Compound, Space group, Case, Functional, Remark, Result
ordered PtSSe₀.₅Te₀.₅, Cm, "neutral sulfur-on-platinum antisite defect (SPt) (next to 3 S, 1 Se and 2 Te), 36-atom supercell", HSE06+D3(BJ), -, density of states within about 0.4 eV of the Fermi level 0.103 states/eV per atom
Al₂Ca₆O, C2/m, "nitrogen incorporated on the oxygen sublattice (NO), 1/4 substitution", r²SCAN, -, density of states within about 0.4 eV of the Fermi level 0.732 states/eV per atom
full-Heusler AlMn₂Ti, -, "tin incorporated on the aluminum sublattice (SnAl), 1/8 substitution", vdW-DF-cx, doubtful, density of states within about 0.4 eV of the Fermi level 0.758 states/eV per atom; spin polarisation near the Fermi level -75.86 %; net spin moment of the cell 22.68 μB; largest spin moment on one atom 1.700 μB
AlSiY, P31m, -, r²SCAN, -, density of states within about 0.4 eV of the Fermi level 0.376 states/eV per atom
ordered In₀.₅Ga₀.₅As₀.₅Sb₀.₅, P4mm, "silicon incorporated on the arsenic sublattice (SiAs), 1/8 substitution", DFT-LDA, -, density of states within about 0.4 eV of the Fermi level 0.403 states/eV per atom
Al₂B₆Sc, P6/mmm, -, r2SCAN+D3(BJ), -, density of states within about 0.4 eV of the Fermi level 0.149 states/eV per atom
Ag₉LaZn₃, P1̄, "neutral zinc self-interstitial (Znᵢ), 26-atom supercell", HSE, -, density of states within about 0.4 eV of the Fermi level 0.319 states/eV per atom
AsCa, P6̄2m, -, BEEF-vdW, -, density of states within about 0.4 eV of the Fermi level 0.102 states/eV per atom
AsHfMo, P31m, "neutral molybdenum-site vacancy (VMo), 27-atom supercell", HSE, -, density of states within about 0.4 eV of the Fermi level 0.357 states/eV per atom
Ag₆As₅Ba₂, I4/mmm, "neutral arsenic-site vacancy (VAs) (site 1 of 3), 26-atom supercell", HSE, -, density of states within about 0.4 eV of the Fermi level 0.214 states/eV per atom
ordered Sr₀.₅Ca₀.₅Ga₂, F4̄3m, "neutral strontium-site vacancy (VSr), 48-atom supercell", r2SCAN+SOC, doubtful, density of states within about 0.4 eV of the Fermi level 0.506 states/eV per atom
Al₃Nb₂Ru₆Ti, I4/mmm, "neutral ruthenium-on-niobium antisite defect (RuNb), 24-atom supercell", HSE03, -, density of states within about 0.4 eV of the Fermi level 0.397 states/eV per atom
Co₃NbTi₂, Imma, "neutral cobalt-on-titanium antisite defect (CoTi) (12-fold site), 24-atom supercell", HSEsol, -, density of states within about 0.4 eV of the Fermi level 0.403 states/eV per atom; spin polarisation near the Fermi level 26.55 %; net spin moment of the cell 16.45 μB; largest spin moment on one atom 2.096 μB
Mo₃N₄V, P6̄m2, "neutral hydrogen interstitial (Hᵢ), 32-atom supercell", r2SCAN-L, -, density of states within about 0.4 eV of the Fermi level 0.385 states/eV per atom
C₇Ta₆Ti, R3̄m, "molybdenum incorporated on the tantalum sublattice (MoTa) (site 3 of 3), 5.56% Mo doping", GGA-PBEsol, -, density of states within about 0.4 eV of the Fermi level 0.319 states/eV per atom
discandium carbide, P3̄m1, "calcium incorporated on the scandium sublattice (CaSc), 1/18 substitution", HSE, -, density of states within about 0.4 eV of the Fermi level 0.527 states/eV per atom
AlCuPt₂, Pmmm, "neutral copper-site vacancy (VCu), 32-atom supercell", GGA-PBEsol, -, density of states within about 0.4 eV of the Fermi level 0.276 states/eV per atom
Ge₄La₂Pd₃Ru, P4̄m2, "neutral lanthanum-site vacancy (VLa), 30-atom supercell", r²SCAN, -, density of states within about 0.4 eV of the Fermi level 0.454 states/eV per atom
tetragonal yttrium dicarbide, I4/mmm, "chlorine incorporated on the carbon sublattice (ClC), 1/16 substitution", GGA-PBEsol, -, density of states within about 0.4 eV of the Fermi level 0.255 states/eV per atom
AlAsC₂Nb₄, P6̄m2, "neutral arsenic-on-niobium antisite defect (AsNb) (site 2 of 2), 32-atom supercell", rev-vdW-DF2, -, density of states within about 0.4 eV of the Fermi level 0.400 states/eV per atom
Hf₆NO, P3̄1c, "sulfur incorporated on the nitrogen sublattice (SN), 1/4 substitution", r2SCAN+SOC, -, density of states within about 0.4 eV of the Fermi level 0.511 states/eV per atom
TiIr, Cmcm, "(010) surface, 8.2 Å film", r²SCAN, "doubtful: the cells may differ in a second way, such as a distortion that only some of them made, so their differences needn't come from the stated change", density of states within about 0.4 eV of the Fermi level 0.931 states/eV per atom
SrAu3Zn2, P6/mmm, "Ga substituting for Zn, 1 in 12", GGA-PBEsol, -, density of states within about 0.4 eV of the Fermi level 0.403 states/eV per atom
GeNiPd, P4/nmm, "arsenic incorporated on the germanium sublattice (AsGe), 1/8 substitution", GGA-PBEsol, -, density of states within about 0.4 eV of the Fermi level 0.322 states/eV per atom
cubic perovskite SrFeO3, Pm-3m, "Cu substituting for Fe, 1 in 8", DFT-LDA, -, density of states within about 0.4 eV of the Fermi level 0.284 states/eV per atom; net spin moment of the cell 23.87 μB; largest spin moment on one atom 2.658 μB
B11 AuTi, P4/nmm, "bismuth incorporated on the gold sublattice (BiAu), 1/16 substitution", r2SCAN+SOC, "doubtful: the average over energy may be far from the value at the Fermi level itself, and can even change the other way", density of states within about 0.4 eV of the Fermi level 0.532 states/eV per atom
RhPt2Bi4, C2/m, "neutral Rh-on-Bi antisite (5-fold site), 28-atom cell", HSE03, -, density of states within about 0.4 eV of the Fermi level 0.479 states/eV per atom
Au₃Cu, Pm3̄m, "beryllium incorporated on the gold sublattice (BeAu), 1/24 substitution", optB86b-vdW, -, density of states within about 0.4 eV of the Fermi level 0.308 states/eV per atom
palladium silicide, P31m, "antimony incorporated on the palladium sublattice (SbPd) (4-fold site), 1/18 substitution", HSE, -, density of states within about 0.4 eV of the Fermi level 0.204 states/eV per atom
Ge₂La₅Sn, Fmmm, "neutral lanthanum-site vacancy (VLa) (14-fold site), 32-atom supercell", r²SCAN, -, density of states within about 0.4 eV of the Fermi level 0.942 states/eV per atom
NiAl7, Fm-3m, "Sn substituting for Al (next to 12 Al), 1 in 28", MS-PBEl, -, density of states within about 0.4 eV of the Fermi level 0.405 states/eV per atom
AgAuSr, Pnma, "calcium incorporated on the strontium sublattice (CaSr), 1/8 substitution", GGA-PBEsol, -, density of states within about 0.4 eV of the Fermi level 0.346 states/eV per atom